According to revPBE, cubic MgZnAl₄O₈ [F4̄3m, no. 216] (remark: doubtful: it includes the strain energy of another functional's geometry) has a formation energy from the elements of -2.66 eV per atom.
At the rev-vdW-DF2 level, rhombohedral lithium indium ditelluride [R3m, no. 160] shows a formation energy from the elements of -0.55 eV per atom.